Computed values

Ge2C (space group I41/amd, No. 141) by HLE17 -> electronic density of states near the Fermi level (within about 0.2 eV) 0.103 states/eV per atom
SrAu4Ag (space group F-43m, No. 216) by revTPSS (remark: doubtful) -> electronic density of states near the Fermi level (within about 0.2 eV) 0.402 states/eV per atom
CaCu5-type SrPt5 by DFT-LDA -> electronic density of states near the Fermi level (within about 0.2 eV) 0.625 states/eV per atom
Ta3Pd2Zn (space group P4mm) by PBEsol+SOC -> electronic density of states near the Fermi level (within about 0.2 eV) 0.765 states/eV per atom
ZrNbGe2Sb2 (space group P4mm, No. 99) by DFT (PBEsol) -> electronic density of states near the Fermi level (within about 0.2 eV) 0.293 states/eV per atom
Rb2Cd2H4ClF (space group I4/mmm, No. 139) by DFT (PBEsol) -> electronic density of states near the Fermi level (within about 0.2 eV) 0.073 states/eV per atom
ordered PbGe0.25Sn0.75 (space group Cmm2, No. 35), +1.2% strain applied along the [001] axis by r2SCAN meta-GGA -> electronic density of states near the Fermi level (within about 0.2 eV) 0.172 states/eV per atom, elastic strain energy 0.570 meV atom⁻¹, longitudinal stress in uniaxial tension (+) or compression (−) 0.365 GPa
SnHg4Se4Te (space group R3m) by r2SCAN meta-GGA (remark: doubtful) -> electronic density of states near the Fermi level (within about 0.2 eV) 0.237 states/eV per atom
ReAgF6 (space group R-3, No. 148) by DFT-LDA -> electronic density of states near the Fermi level (within about 0.2 eV) 0.883 states/eV per atom, spin polarisation in the vicinity of the Fermi level 100 %, maximum spin magnetic moment on a single atom 1.560 μ_B
elemental barium-I, -3% equibiaxial strain in (001) by mBEEF -> electronic density of states near the Fermi level (within about 0.2 eV) 1.304 states/eV per atom, mean magnitude of the group velocity on the Fermi surface 3.658 10⁵ m/s, elastic strain energy 4.660 meV atom⁻¹, mean in-plane stress σ∥ (positive = tensile) -0.268 GPa
In4GaN2Sb3 (space group R3m) by DFT (PBEsol) -> electronic density of states near the Fermi level (within about 0.2 eV) 0.208 states/eV per atom
CaAg2In (space group P4/mmm, No. 123) by HSE06 hybrid DFT -> electronic density of states near the Fermi level (within about 0.2 eV) 0.366 states/eV per atom, polycrystalline shear modulus in the Voigt-Reuss-Hill approximation 20.25 GPa, modulus of elasticity (Hill average) 53.36 GPa, C11 78.25 GPa, C12 30.61 GPa, C13 39.58 GPa
FeRhCoSi (space group F-43m), +2% uniaxial strain along [001], other dimensions held by SCAN+rVV10 -> electronic density of states near the Fermi level (within about 0.2 eV) 0.637 states/eV per atom, mean magnitude of the group velocity on the Fermi surface 3.647 10⁵ m/s, spin polarisation in the vicinity of the Fermi level -49.16 %, maximum spin magnetic moment on a single atom 3.227 μ_B
Zr3CuZn2 (space group P4/mmm, No. 123) by HISS -> electronic density of states near the Fermi level (within about 0.2 eV) 0.693 states/eV per atom
ZrTa2NbB4 (space group Pmm2, No. 25) by TPSS -> electronic density of states near the Fermi level (within about 0.2 eV) 0.237 states/eV per atom
Pt6ZnSb (space group Fm-3m, No. 225) by r2SCAN meta-GGA -> electronic density of states near the Fermi level (within about 0.2 eV) 0.596 states/eV per atom
IrNiPb4 (space group P4/mmm, No. 123) by OFR2 -> electronic density of states near the Fermi level (within about 0.2 eV) 0.452 states/eV per atom
Nb7Ge (space group Pm-3) by HSE06 hybrid DFT -> electronic density of states near the Fermi level (within about 0.2 eV) 0.666 states/eV per atom
Ta2RuCu (space group Cmmm) by DFT-LDA -> electronic density of states near the Fermi level (within about 0.2 eV) 0.723 states/eV per atom, mean magnitude of the group velocity on the Fermi surface 4.951 10⁵ m/s
niobium hemicarbide (space group Pnnm, No. 58) by DFT (PBEsol) -> electronic density of states near the Fermi level (within about 0.2 eV) 0.458 states/eV per atom, directionally averaged bare plasma frequency 4.081 eV, ρ × λ (directional average) 13.48 10⁻¹⁶ Ω m², E − E(P-3m1) -13.30 meV atom⁻¹
TiRu3Al2 (space group Cmmm, No. 65) by BEEF-vdW -> electronic density of states near the Fermi level (within about 0.2 eV) 0.761 states/eV per atom
RuIrGeSi (space group P4mm, No. 99) by r2SCAN+SOC -> electronic density of states near the Fermi level (within about 0.2 eV) 0.425 states/eV per atom, mean magnitude of the group velocity on the Fermi surface 5.196 10⁵ m/s
ScReNi4 (space group F-43m, No. 216) by WC -> electronic density of states near the Fermi level (within about 0.2 eV) 1.394 states/eV per atom, spin polarisation in the vicinity of the Fermi level 4.36 %, maximum spin magnetic moment on a single atom 0.928 μ_B
Ta2V (space group P4/nmm, No. 129) by DFT (PBEsol) -> electronic density of states near the Fermi level (within about 0.2 eV) 1.461 states/eV per atom